Simulation summary

(11-20) Pb₅S₃Se₂ surface in R-3m, 8.5 Å thick layer; PET-OMAD-S (machine-learned potential); γ_surf: 0.3 J/m²